With r2SCAN+rVV10, we obtain for perovskite CaTiO$_3$:Sr,Hf (4 Sr_Ca + 4 Hf_Ti per 8 f.u.) (one quasi-random structure, cell and atomic positions fully optimized) (remark: not checked against measurements; the perovskite cell's tilts and polarity may come from its cation order) a total energy relative to the perovskite end members (0.5 CaTiO$_3$ + 0.5 SrHfO$_3$) of 120.9 meV per formula unit.